Compound; Space group; Case; Theory; Vacuum work function [eV]
Al2LaY4; -; (11-20)-cut slab, approximately 8 Å thick, indexed in the ordered unit cell, with Cd on the outermost Al sites; HSE; 3.33
Ag2BaPd; R-3m; (11-20)-oriented surface, thickness t = 9.3 Å; LDA; 3.40